We ran r2SCAN on orthorhombic Cu2GeSSe2 [No. 36] and found that its average electron effective mass is 0.07 m_0.
We ran r2SCAN on rhombohedral AgAlO2 (silver aluminate) [No. 166] (constrained to the AgGaO2 lattice) and found that its C33 is 373.4 GPa, its C44 is 27.09 GPa, its ν (Hill average) is 0.281, its longitudinal acoustic velocity (polycrystalline average) is 5.852 km/s, its transverse acoustic velocity vT in polycrystalline form is 3.227 km/s and its θD from elastic constants is 467.3 K.
When orthorhombic InPRu2 [No. 63] is calculated with PBEsol, the average DOS within approximately ±0.2 eV of the Fermi level is 0.490 states/eV per atom.
We ran rev-vdW-DF2 on rhombohedral CNb2Se2 [No. 166] ((0001) biaxial strain, ε = +1%) (remark: doubtful: the average over energy may be far from the value at the Fermi level itself, and can even change the other way) and found that its average DOS within approximately ±0.2 eV of the Fermi level is 0.238 states/eV per atom.
We ran HSE06 on triclinic La4O11Ta2 [No. 2] and found that its theoretical band-gap energy is 4.74 eV.
We ran SOGGA on cubic RhTeV [No. 216] and found that its total magnetic moment per atom is 0.67 Bohr magnetons per atom.
We ran PBEsol on Cu4CdSn [C2/m] and found that its average DOS within approximately ±0.2 eV of the Fermi level is 0.263 states/eV per atom.
When α-nitrogen (N) (ε_[110] = -3.6%, uniaxial) is calculated with rev-vdW-DF2, the average volume per atom is 20.7 Å³/atom.